Relaxed structures from a DFT study of interstitial H near the interface of h-BN on monolayer WSe2

They can include metastable forms and reference structures, such as a clean host or a free molecule. Learned potentials proposed many of the starting structures, and made any amorphous part.

A periodic cell (B84HN84Se32W16, net moment 1 μB), relaxed in r2SCAN+rVV10:
217
Lattice="13.1978 0 0 0 11.4296 0 0 0 16.7688" pbc="T T T"
H 2.42 2.515 0.464
Se 2.417 3.737 1.465
Se 0.755 0.941 1.58
Se 4.076 0.944 1.579
Se 7.366 0.956 1.579
Se 10.661 0.96 1.58
Se 5.726 3.825 1.569
Se 9.017 3.822 1.576
Se 12.309 3.825 1.57
Se 0.781 6.679 1.601
Se 4.048 6.674 1.601
Se 7.359 6.682 1.585
Se 10.669 6.678 1.584
Se 2.419 9.527 1.592
Se 5.717 9.53 1.587
Se 9.017 9.53 1.586
Se 12.317 9.53 1.586
W 2.417 0.009 3.246
W 9.015 0.009 3.248
W 0.772 2.864 3.219
W 4.065 2.866 3.217
W 7.367 2.865 3.239
W 10.668 2.868 3.24
W 5.709 5.722 3.247
W 9.015 5.726 3.243
W 12.322 5.722 3.247
W 5.722 0.006 3.252
W 12.307 0.006 3.251
W 2.415 5.772 3.314
W 0.764 8.589 3.261
W 4.074 8.585 3.262
W 7.367 8.584 3.252
W 10.669 8.581 3.252
Se 0.765 0.973 4.903
Se 4.065 0.978 4.903
Se 7.366 0.966 4.913
Se 10.661 0.97 4.912
Se 2.419 3.818 4.889
Se 5.711 3.812 4.899
Se 9.017 3.819 4.905
Se 12.323 3.813 4.901
Se 0.745 6.697 4.945
Se 4.083 6.692 4.945
Se 7.364 6.674 4.91
Se 10.664 6.67 4.91
Se 2.419 9.542 4.921
Se 5.724 9.541 4.923
Se 9.018 9.533 4.916
Se 12.311 9.541 4.923
B 0.407 1.077 8.345
B 7.006 1.077 8.348
N 6.062 2.165 8.342
N 12.661 2.165 8.342
B 2.292 2.709 8.343
B 8.891 2.709 8.348
N 3.706 2.981 8.336
N 10.305 2.981 8.339
B 4.178 4.342 8.346
B 10.776 4.342 8.347
N 3.234 5.431 8.346
N 9.833 5.431 8.347
N 0.407 8.696 8.347
N 7.006 8.696 8.348
N 6.534 11.145 8.348
N 13.133 11.145 8.346
B 2.764 0.26 8.367
B 9.363 0.26 8.371
N 4.178 0.532 8.375
N 10.776 0.532 8.379
N 1.821 1.349 8.351
N 8.42 1.349 8.356
B 4.649 1.892 8.35
B 11.248 1.892 8.353
B 6.533 3.526 8.353
B 13.132 3.526 8.351
N 1.348 3.798 8.351
N 7.947 3.798 8.355
N 5.591 4.615 8.363
N 12.19 4.615 8.362
B 1.82 5.158 8.36
B 8.419 5.158 8.362
B 6.063 5.975 8.372
B 12.662 5.975 8.371
N 0.878 6.246 8.383
N 7.477 6.246 8.382
B 3.706 6.791 8.353
B 10.305 6.791 8.352
N 5.121 7.064 8.364
N 11.72 7.064 8.36
B 1.349 7.607 8.36
B 7.948 7.607 8.36
N 2.763 7.88 8.352
N 9.362 7.88 8.351
B 5.591 8.424 8.357
B 12.19 8.424 8.355
B 3.234 9.241 8.361
B 9.833 9.241 8.362
N 4.648 9.512 8.361
N 11.246 9.512 8.362
B 0.878 10.057 8.351
B 7.477 10.057 8.354
N 2.292 10.33 8.369
N 8.89 10.33 8.371
B 5.119 10.873 8.362
B 11.718 10.873 8.363
N 2.759 0.264 11.612
N 9.358 0.264 11.625
B 4.173 0.536 11.613
B 10.772 0.536 11.621
N 0.402 1.08 11.611
N 7.001 1.08 11.621
B 1.816 1.352 11.609
B 8.415 1.352 11.622
N 4.644 1.896 11.611
N 11.243 1.897 11.618
B 6.058 2.169 11.616
B 12.657 2.169 11.613
N 2.288 2.713 11.607
N 8.886 2.713 11.622
B 3.702 2.985 11.609
B 10.3 2.985 11.62
N 6.53 3.529 11.618
N 13.129 3.529 11.613
B 1.345 3.801 11.61
B 7.944 3.801 11.622
N 4.173 4.346 11.613
N 10.772 4.346 11.621
B 5.587 4.618 11.617
B 12.186 4.618 11.618
N 1.816 5.162 11.614
N 8.415 5.162 11.625
B 3.23 5.434 11.615
B 9.829 5.434 11.625
N 6.058 5.978 11.623
N 12.657 5.978 11.621
B 0.873 6.251 11.619
B 7.472 6.251 11.626
N 3.702 6.795 11.62
N 10.3 6.795 11.628
B 5.116 7.067 11.623
B 11.714 7.067 11.625
N 1.345 7.611 11.622
N 7.944 7.611 11.629
B 2.759 7.883 11.621
B 9.358 7.883 11.629
N 5.587 8.428 11.626
N 12.186 8.428 11.626
B 0.402 8.7 11.622
B 7.001 8.7 11.627
N 3.23 9.244 11.621
N 9.829 9.244 11.629
B 4.644 9.516 11.622
B 11.243 9.516 11.626
N 0.873 10.06 11.619
N 7.472 10.06 11.627
B 2.288 10.333 11.617
B 8.886 10.333 11.627
N 5.116 10.877 11.619
N 11.715 10.877 11.622
B 6.53 11.149 11.622
B 13.129 11.149 11.617
B 2.761 0.258 14.847
N 4.175 0.531 14.847
N 1.818 1.347 14.835
B 2.289 2.708 14.841
B 9.36 0.259 14.883
N 10.774 0.531 14.869
B 0.403 1.075 14.867
B 7.003 1.075 14.896
N 8.417 1.348 14.893
B 4.647 1.891 14.86
B 11.245 1.891 14.886
N 6.06 2.164 14.885
N 12.659 2.164 14.88
B 8.888 2.708 14.898
N 3.704 2.981 14.852
N 10.303 2.98 14.905
B 6.531 3.525 14.879
B 13.129 3.525 14.867
N 1.346 3.797 14.854
N 7.944 3.797 14.89
B 4.176 4.342 14.865
B 10.774 4.341 14.897
N 5.589 4.614 14.865
N 12.187 4.614 14.873
B 1.818 5.158 14.864
B 8.416 5.157 14.89
N 3.232 5.43 14.878
N 9.831 5.429 14.906
B 6.061 5.974 14.877
B 12.659 5.974 14.876
N 0.876 6.246 14.864
N 7.475 6.246 14.875
B 3.704 6.791 14.893
B 10.303 6.79 14.906
N 5.118 7.063 14.893
N 11.717 7.063 14.896
B 1.347 7.606 14.892
B 7.946 7.606 14.902
N 2.761 7.879 14.901
N 9.36 7.879 14.912
B 5.589 8.423 14.904
B 12.188 8.423 14.902
N 0.404 8.695 14.907
N 7.003 8.695 14.915
B 3.232 9.24 14.889
B 9.83 9.24 14.901
N 4.645 9.512 14.893
N 11.244 9.512 14.897
B 0.875 10.056 14.89
B 7.474 10.056 14.906
N 2.289 10.329 14.87
N 8.888 10.329 14.891
B 5.117 10.872 14.881
B 11.716 10.872 14.884
N 6.531 11.145 14.902
N 13.13 11.144 14.887

A periodic cell (B84HN84Se32W16, charge +1), relaxed in r2SCAN+rVV10:
217
Lattice="13.1978 0 0 0 11.4296 0 0 0 16.7688" pbc="T T T"
Se 1.644 0.943 1.586
Se 4.946 0.945 1.583
Se 8.246 0.942 1.582
Se 11.542 0.945 1.583
Se 3.291 3.801 1.598
Se 6.595 3.8 1.584
Se 9.891 3.805 1.583
Se 13.188 3.8 1.586
Se 1.64 6.663 1.595
Se 4.948 6.659 1.59
Se 8.245 6.659 1.583
Se 11.542 6.657 1.585
Se 3.293 9.519 1.585
Se 6.593 9.52 1.583
Se 9.892 9.514 1.583
Se 13.189 9.522 1.585
W 8.244 2.848 3.248
W 11.54 2.849 3.249
W 6.598 5.704 3.25
W 9.893 5.708 3.249
W 4.944 8.568 3.25
W 8.242 8.565 3.248
W 11.543 8.563 3.249
W 3.297 11.423 3.249
W 6.595 11.423 3.247
W 9.895 11.42 3.247
W 13.192 11.424 3.25
W 1.638 2.848 3.253
W 4.949 2.849 3.251
W 3.296 5.711 3.257
W 13.19 5.703 3.252
W 1.644 8.572 3.251
Se 1.645 0.942 4.916
Se 4.947 0.945 4.916
Se 8.245 0.942 4.913
Se 11.541 0.945 4.915
Se 3.293 3.803 4.915
Se 6.595 3.8 4.916
Se 9.89 3.804 4.914
Se 13.187 3.799 4.918
Se 1.642 6.663 4.917
Se 4.948 6.66 4.916
Se 8.245 6.66 4.915
Se 11.541 6.658 4.915
Se 3.294 9.519 4.916
Se 6.593 9.521 4.914
Se 9.891 9.515 4.913
Se 13.189 9.522 4.916
N 12.408 2.168 8.349
B 8.166 5.161 8.349
N 9.58 5.433 8.341
N 9.109 7.883 8.346
B 9.58 9.243 8.347
B 7.223 10.059 8.348
N 8.637 10.332 8.344
B 4.867 10.876 8.349
B 11.465 10.876 8.346
N 6.281 11.148 8.34
N 12.88 11.148 8.342
B 2.509 0.263 8.365
B 9.108 0.263 8.357
N 3.923 0.534 8.358
N 10.522 0.534 8.351
B 0.153 1.079 8.357
B 6.753 1.079 8.354
N 1.567 1.352 8.384
N 8.166 1.352 8.377
B 4.395 1.895 8.36
B 10.994 1.895 8.354
N 5.809 2.168 8.35
B 2.039 2.712 8.377
B 8.638 2.711 8.368
N 3.453 2.983 8.376
N 10.052 2.983 8.365
B 6.281 3.528 8.353
B 12.88 3.529 8.354
N 1.097 3.801 8.366
N 7.695 3.8 8.357
B 3.924 4.344 8.361
B 10.523 4.344 8.351
N 5.337 4.617 8.357
N 11.936 4.617 8.352
B 1.567 5.161 8.359
N 2.981 5.434 8.357
B 5.809 5.978 8.368
B 12.407 5.978 8.366
N 0.624 6.249 8.365
N 7.222 6.249 8.357
B 3.453 6.795 8.366
B 10.052 6.794 8.355
N 4.866 7.067 8.389
N 11.465 7.067 8.382
B 1.096 7.61 8.364
B 7.695 7.61 8.356
N 2.51 7.883 8.358
B 5.338 8.427 8.373
B 11.937 8.426 8.37
N 0.153 8.698 8.371
N 6.752 8.698 8.367
B 2.982 9.244 8.355
N 4.396 9.515 8.361
N 10.995 9.515 8.354
B 0.624 10.059 8.353
N 2.038 10.332 8.352
N 2.509 0.268 11.622
N 9.108 0.268 11.613
B 3.923 0.539 11.617
B 10.522 0.54 11.611
N 0.153 1.084 11.621
N 6.751 1.084 11.616
B 1.566 1.355 11.621
B 8.166 1.356 11.611
N 4.395 1.901 11.628
N 10.994 1.901 11.616
B 5.81 2.172 11.619
B 12.407 2.172 11.617
N 2.038 2.717 11.638
N 8.637 2.717 11.615
B 3.452 2.987 11.634
B 10.051 2.989 11.612
N 6.28 3.534 11.628
N 12.88 3.533 11.629
B 1.094 3.804 11.634
B 7.696 3.806 11.617
N 10.523 4.35 11.618
B 5.34 4.622 11.634
B 11.936 4.622 11.621
N 8.166 5.167 11.62
B 2.981 5.438 11.642
B 9.58 5.439 11.614
N 5.809 5.982 11.638
N 12.408 5.983 11.63
B 0.623 6.256 11.635
B 7.225 6.255 11.621
N 10.051 6.799 11.618
B 4.868 7.072 11.634
B 11.465 7.072 11.618
N 1.095 7.615 11.64
N 7.695 7.616 11.62
B 2.509 7.889 11.635
B 9.109 7.888 11.614
N 5.338 8.432 11.629
N 11.937 8.432 11.622
B 0.151 8.705 11.623
B 6.753 8.704 11.616
N 2.981 9.248 11.63
N 9.58 9.249 11.615
B 4.395 9.521 11.62
B 10.993 9.521 11.614
N 0.624 10.065 11.623
N 7.223 10.065 11.615
B 2.037 10.337 11.62
B 8.637 10.337 11.611
N 4.866 10.881 11.618
N 11.465 10.881 11.616
B 6.281 11.153 11.612
B 12.878 11.153 11.616
N 3.923 4.35 11.656
N 1.567 5.166 11.656
N 3.452 6.799 11.657
B 2.517 0.27 14.866
B 9.116 0.264 14.876
N 3.931 0.538 14.865
N 10.528 0.536 14.884
B 0.157 1.083 14.88
B 6.764 1.079 14.872
N 1.574 1.36 14.86
N 8.173 1.353 14.855
B 4.411 1.888 14.867
B 10.996 1.895 14.877
N 5.818 2.169 14.877
N 12.412 2.17 14.881
B 2.042 2.709 14.881
B 8.646 2.711 14.862
N 3.461 2.986 14.884
N 10.057 2.985 14.867
B 6.299 3.521 14.879
B 12.869 3.527 14.878
N 1.098 3.805 14.896
N 7.702 3.802 14.873
B 10.521 4.345 14.878
N 5.345 4.617 14.907
N 11.938 4.62 14.878
B 8.172 5.162 14.886
N 9.582 5.436 14.891
B 5.822 5.983 14.892
B 12.395 5.981 14.867
N 0.625 6.253 14.897
N 7.224 6.252 14.887
B 10.052 6.797 14.878
N 4.872 7.074 14.871
N 11.467 7.07 14.853
B 1.095 7.621 14.9
B 7.701 7.615 14.88
N 2.517 7.892 14.908
N 9.112 7.885 14.89
B 5.352 8.444 14.855
B 11.939 8.43 14.87
N 0.161 8.7 14.879
N 6.759 8.703 14.862
B 9.586 9.246 14.889
B 2.991 9.264 14.877
N 4.403 9.522 14.866
N 11.002 9.518 14.885
B 0.63 10.066 14.887
B 7.233 10.064 14.879
N 2.045 10.34 14.879
N 8.644 10.334 14.89
B 4.878 10.883 14.872
B 11.471 10.879 14.891
N 6.289 11.152 14.884
N 12.887 11.152 14.896
B 3.971 4.301 14.96
B 1.509 5.154 14.96
B 3.479 6.859 14.956
N 2.987 5.439 15.239
H 2.982 5.433 16.284

A periodic cell (B84HN84Se32W16, charge +1), relaxed in r2SCAN+rVV10:
217
Lattice="13.1978 0 0 0 11.4296 0 0 0 16.7688" pbc="T T T"
Se 1.132 1.328 1.59
Se 4.436 1.332 1.583
Se 7.732 1.329 1.582
Se 11.031 1.332 1.584
Se 2.79 4.192 1.598
Se 6.091 4.187 1.584
Se 9.383 4.187 1.583
Se 12.684 4.192 1.596
Se 4.433 7.046 1.584
Se 7.734 7.047 1.584
Se 11.03 7.046 1.585
Se 1.134 7.053 1.586
Se 2.79 9.904 1.584
Se 6.086 9.902 1.581
Se 9.387 9.902 1.583
Se 12.682 9.903 1.584
W 2.788 0.379 3.25
W 6.084 0.377 3.247
W 9.384 0.378 3.247
W 12.68 0.378 3.25
W 7.737 3.234 3.248
W 6.085 6.093 3.248
W 9.383 6.092 3.249
W 1.138 8.955 3.249
W 4.439 8.95 3.248
W 7.737 8.952 3.247
W 11.035 8.95 3.249
W 1.137 3.233 3.257
W 4.443 3.233 3.25
W 11.032 3.235 3.25
W 2.783 6.1 3.252
W 12.685 6.1 3.252
Se 1.133 1.327 4.917
Se 4.437 1.332 4.916
Se 7.732 1.329 4.913
Se 11.03 1.332 4.915
Se 2.789 4.189 4.916
Se 6.091 4.187 4.915
Se 9.383 4.187 4.916
Se 12.684 4.189 4.916
Se 4.434 7.047 4.915
Se 7.734 7.048 4.913
Se 11.029 7.047 4.916
Se 1.135 7.053 4.918
Se 2.791 9.904 4.914
Se 6.086 9.902 4.914
Se 9.387 9.903 4.913
Se 12.682 9.903 4.916
N 5.956 2.063 8.347
N 7.841 3.695 8.342
B 8.313 5.056 8.349
B 7.841 7.505 8.348
N 9.256 7.777 8.344
N 6.899 8.593 8.343
N 4.542 9.41 8.341
N 11.141 9.41 8.343
B 5.014 10.771 8.348
N 6.428 11.044 8.349
B 2.657 0.157 8.376
B 9.255 0.157 8.37
N 4.07 0.429 8.364
N 10.669 0.429 8.364
B 0.301 0.974 8.365
B 6.9 0.974 8.356
N 1.715 1.246 8.385
N 8.314 1.246 8.373
B 4.542 1.79 8.354
B 11.141 1.79 8.355
N 12.555 2.063 8.356
B 2.186 2.606 8.364
B 8.784 2.606 8.353
N 3.599 2.879 8.356
N 10.198 2.879 8.351
B 6.427 3.423 8.353
B 13.026 3.424 8.363
N 1.242 3.695 8.358
B 4.071 4.24 8.363
B 10.669 4.24 8.361
N 5.484 4.512 8.375
N 12.083 4.512 8.382
B 1.714 5.056 8.36
N 3.128 5.329 8.361
N 9.727 5.329 8.354
B 5.956 5.872 8.372
B 12.555 5.872 8.379
N 0.771 6.144 8.372
N 7.37 6.144 8.36
B 3.6 6.689 8.362
B 10.199 6.689 8.359
N 5.014 6.961 8.375
N 11.613 6.961 8.379
B 1.243 7.505 8.356
N 2.657 7.777 8.35
B 5.485 8.321 8.351
B 12.084 8.321 8.355
N 0.3 8.594 8.351
B 3.128 9.138 8.353
B 9.726 9.138 8.35
B 0.771 9.955 8.359
B 7.37 9.955 8.352
N 2.185 10.227 8.375
N 8.783 10.227 8.369
B 11.612 10.771 8.352
N 13.027 11.044 8.357
N 2.653 0.16 11.628
N 9.253 0.16 11.617
B 4.068 0.431 11.619
B 10.666 0.431 11.618
N 0.297 0.976 11.639
N 6.896 0.976 11.615
B 1.711 1.246 11.633
B 8.31 1.248 11.613
N 4.539 1.793 11.628
N 11.138 1.793 11.63
B 5.954 2.065 11.617
B 12.551 2.063 11.635
N 8.782 2.609 11.619
B 3.598 2.881 11.633
B 10.195 2.881 11.622
N 6.425 3.425 11.62
B 1.24 3.697 11.642
B 7.839 3.698 11.615
N 4.068 4.242 11.637
N 10.667 4.242 11.631
B 5.484 4.514 11.62
B 12.079 4.515 11.636
N 8.31 5.058 11.618
B 3.127 5.331 11.633
B 9.723 5.331 11.619
N 5.953 5.875 11.62
N 12.552 5.874 11.639
B 0.767 6.148 11.634
B 7.368 6.147 11.614
N 3.596 6.691 11.627
N 10.195 6.691 11.622
B 5.012 6.964 11.616
B 11.608 6.964 11.622
N 1.239 7.507 11.629
N 7.838 7.508 11.615
B 2.654 7.78 11.62
B 9.252 7.78 11.614
N 5.482 8.324 11.614
N 12.08 8.324 11.622
B 0.296 8.596 11.619
B 6.896 8.596 11.611
N 3.125 9.14 11.617
N 9.724 9.14 11.616
B 4.54 9.412 11.611
B 11.137 9.412 11.616
N 0.768 9.956 11.622
N 7.367 9.957 11.613
B 2.182 10.228 11.617
B 8.781 10.229 11.611
N 5.01 10.773 11.615
N 11.609 10.773 11.622
B 6.425 11.045 11.611
B 13.022 11.044 11.621
N 2.182 2.609 11.656
N 13.024 3.425 11.657
N 1.711 5.058 11.656
N 2.187 10.222 14.85
B 2.667 0.142 14.85
B 9.252 0.148 14.863
N 4.073 0.422 14.863
N 10.668 0.422 14.87
B 0.298 0.963 14.896
B 6.902 0.965 14.874
N 1.718 1.24 14.873
N 8.314 1.239 14.86
B 4.555 1.774 14.877
B 11.125 1.779 14.881
N 5.958 2.055 14.883
N 12.551 2.058 14.913
B 8.777 2.598 14.878
N 3.602 2.87 14.906
N 10.195 2.872 14.882
B 6.428 3.415 14.883
N 7.838 3.689 14.891
B 4.079 4.236 14.896
B 10.652 4.233 14.873
N 5.48 4.506 14.871
N 12.079 4.506 14.882
B 8.308 5.05 14.884
N 3.129 5.327 14.898
N 9.724 5.323 14.879
B 5.957 5.869 14.864
B 12.549 5.874 14.881
N 0.773 6.142 14.888
N 7.368 6.137 14.877
B 3.609 6.698 14.867
B 10.196 6.684 14.88
N 5.016 6.957 14.854
N 11.616 6.954 14.869
B 1.247 7.516 14.873
B 7.842 7.499 14.888
N 2.659 7.775 14.875
N 9.257 7.77 14.895
B 5.49 8.318 14.877
B 12.085 8.319 14.883
N 0.302 8.593 14.879
N 6.901 8.587 14.891
B 3.134 9.136 14.869
B 9.726 9.132 14.887
N 4.545 9.404 14.884
N 11.143 9.405 14.895
B 7.373 9.947 14.881
B 0.774 9.952 14.871
N 8.785 10.219 14.868
B 5.02 10.761 14.877
B 11.61 10.764 14.886
N 6.43 11.036 14.881
N 13.028 11.043 14.887
B 2.227 2.554 14.954
B 12.963 3.407 14.963
B 1.735 5.111 14.955
N 1.242 3.69 15.237
H 1.257 3.699 16.282

A periodic cell (B84HN84Se32W16, charge +1), relaxed in r2SCAN+rVV10:
217
Lattice="13.1978 0 0 0 11.4296 0 0 0 16.7688" pbc="T T T"
H 1.255 3.041 1.433
Se 1.165 1.027 1.546
Se 2.924 4.059 1.538
Se 4.484 1.136 1.561
Se 7.767 1.136 1.578
Se 11.053 1.137 1.564
Se 6.145 4.001 1.572
Se 9.398 4.002 1.572
Se 12.632 4.047 1.552
Se 1.168 6.869 1.559
Se 4.487 6.869 1.571
Se 7.769 6.862 1.579
Se 11.046 6.866 1.571
Se 2.835 9.694 1.567
Se 6.125 9.713 1.577
Se 9.415 9.712 1.578
Se 12.706 9.695 1.567
W 2.833 0.176 3.227
W 6.118 0.187 3.242
W 9.419 0.187 3.243
W 12.704 0.177 3.229
W 1.176 3.044 3.184
W 4.487 3.043 3.229
W 7.771 3.04 3.246
W 11.054 3.044 3.232
W 2.824 5.919 3.227
W 6.124 5.903 3.245
W 9.413 5.903 3.245
W 12.712 5.919 3.228
W 1.172 8.76 3.235
W 4.478 8.761 3.244
W 7.77 8.764 3.248
W 11.064 8.759 3.244
Se 1.169 1.141 4.871
Se 4.465 1.145 4.901
Se 7.766 1.134 4.912
Se 11.071 1.145 4.903
Se 2.817 3.998 4.873
Se 6.122 3.994 4.91
Se 9.418 3.996 4.912
Se 12.725 3.997 4.872
Se 1.169 6.856 4.898
Se 4.466 6.853 4.908
Se 7.768 6.858 4.914
Se 11.065 6.853 4.909
Se 2.822 9.712 4.905
Se 6.119 9.716 4.915
Se 9.421 9.714 4.914
Se 12.718 9.713 4.906
B 0.293 1.021 8.34
B 4.535 1.837 8.342
B 11.133 1.837 8.343
N 5.949 2.109 8.334
N 12.547 2.109 8.327
B 2.178 2.653 8.337
B 8.777 2.653 8.349
N 3.592 2.925 8.329
N 10.191 2.925 8.336
B 6.419 3.47 8.344
B 13.018 3.47 8.334
N 1.235 3.742 8.322
N 7.834 3.742 8.335
B 4.063 4.287 8.338
B 10.662 4.287 8.34
N 12.075 4.559 8.343
B 1.706 5.103 8.334
B 8.305 5.103 8.345
N 3.121 5.376 8.326
N 9.719 5.376 8.334
N 0.763 6.191 8.349
B 3.593 6.736 8.344
B 10.191 6.736 8.349
B 1.235 7.551 8.342
N 2.649 7.824 8.331
N 9.248 7.824 8.339
B 12.076 8.368 8.347
N 0.293 8.64 8.335
N 6.892 8.64 8.343
B 3.12 9.185 8.342
B 9.719 9.185 8.347
N 4.534 9.457 8.334
N 11.133 9.457 8.334
B 0.764 10.001 8.34
B 7.363 10.001 8.349
B 5.006 10.818 8.344
B 11.604 10.818 8.341
N 6.42 11.09 8.338
N 13.019 11.09 8.329
B 2.649 0.204 8.358
B 9.248 0.204 8.367
N 4.063 0.476 8.352
N 10.662 0.476 8.355
B 6.892 1.021 8.351
N 1.707 1.293 8.352
N 8.306 1.293 8.367
N 5.477 4.559 8.353
B 5.948 5.919 8.366
B 12.547 5.92 8.357
N 7.362 6.191 8.361
N 5.006 7.008 8.364
N 11.605 7.008 8.363
B 7.834 7.551 8.351
B 5.478 8.368 8.35
N 2.177 10.274 8.35
N 8.776 10.274 8.359
N 2.647 0.21 11.617
N 9.246 0.21 11.621
B 4.061 0.483 11.618
B 10.66 0.483 11.62
N 0.291 1.027 11.617
N 6.889 1.027 11.621
B 1.705 1.299 11.616
B 8.304 1.299 11.621
N 4.533 1.843 11.618
N 11.132 1.843 11.619
B 5.947 2.115 11.619
B 12.546 2.115 11.617
N 2.176 2.66 11.617
N 8.775 2.66 11.62
B 3.59 2.932 11.617
B 10.189 2.932 11.619
N 6.418 3.476 11.62
N 13.017 3.476 11.617
B 1.233 3.748 11.616
B 7.832 3.748 11.62
N 4.061 4.292 11.617
N 10.66 4.292 11.619
B 5.476 4.565 11.618
B 12.074 4.565 11.617
N 1.705 5.109 11.617
N 8.304 5.109 11.621
B 3.119 5.381 11.617
B 9.718 5.381 11.62
N 5.947 5.925 11.62
N 12.546 5.925 11.617
B 0.762 6.197 11.617
B 7.361 6.197 11.62
N 3.59 6.742 11.618
N 10.189 6.742 11.62
B 5.004 7.014 11.619
B 11.603 7.014 11.618
N 1.233 7.558 11.617
N 7.832 7.558 11.622
B 2.647 7.83 11.617
B 9.246 7.83 11.621
N 5.475 8.374 11.62
N 12.074 8.374 11.619
B 0.291 8.647 11.617
B 6.89 8.647 11.621
N 3.119 9.191 11.618
N 9.718 9.191 11.621
B 4.533 9.463 11.619
B 11.132 9.463 11.62
N 0.762 10.007 11.617
N 7.361 10.007 11.622
B 2.176 10.279 11.617
B 8.775 10.279 11.621
N 5.004 10.823 11.619
N 11.603 10.823 11.619
B 6.418 11.096 11.62
B 13.017 11.096 11.617
B 2.651 0.207 14.872
B 9.249 0.207 14.877
N 4.064 0.479 14.88
N 10.663 0.479 14.883
B 0.294 1.024 14.889
B 6.893 1.024 14.891
N 1.708 1.296 14.875
N 8.307 1.296 14.877
B 4.536 1.839 14.888
B 11.134 1.839 14.892
N 5.95 2.112 14.902
N 12.549 2.112 14.906
B 2.18 2.656 14.889
B 8.778 2.656 14.892
N 3.594 2.928 14.898
N 10.192 2.928 14.902
B 6.421 3.473 14.894
B 13.019 3.473 14.895
N 1.236 3.745 14.916
N 7.835 3.745 14.906
B 4.065 4.29 14.889
B 10.662 4.289 14.893
N 5.478 4.562 14.883
N 12.076 4.562 14.884
B 1.707 5.107 14.896
B 8.306 5.106 14.897
N 3.122 5.378 14.902
N 9.721 5.378 14.905
B 5.95 5.922 14.874
B 12.548 5.923 14.873
N 0.765 6.194 14.88
N 7.363 6.193 14.884
B 3.594 6.74 14.888
B 10.192 6.739 14.891
N 5.008 7.011 14.874
N 11.607 7.011 14.875
B 1.236 7.555 14.889
B 7.835 7.554 14.894
N 2.65 7.827 14.901
N 9.249 7.827 14.906
B 5.479 8.371 14.891
B 12.077 8.371 14.89
N 0.294 8.643 14.899
N 6.893 8.643 14.903
B 3.122 9.188 14.893
B 9.72 9.188 14.897
N 4.536 9.46 14.905
N 11.134 9.46 14.907
B 0.765 10.004 14.893
B 7.364 10.004 14.897
N 2.178 10.277 14.884
N 8.777 10.277 14.887
B 5.007 10.82 14.895
B 11.605 10.82 14.896
N 6.421 11.093 14.906
N 13.02 11.093 14.905
